First-principles data

## indium vacancy (V_In) close to the interface of arsenic-terminated In0.5Ga0.5As(001) with Al2O3, 2.3 Å into the In0.5Ga0.5As from interface 2, the lower As-terminated (001) face of In0.5Ga0.5As against Al2O3, at a site bonded to 4 As
HSE06 results
remark: one site in one model; a metastable level; the defect moves or rebonds away from this site; includes a wider rearrangement of the stack; this method missed its lab check
transition level above valence band of In0.5Ga0.5As (-1/-2): 0.43 eV
transition level below conduction band of In0.5Ga0.5As (-1/-2): 0.08 eV
transition level above valence band of amorphous Al2O3 (-1/-2): 4.02 eV
transition level below conduction band of amorphous Al2O3 (-1/-2): 1.42 eV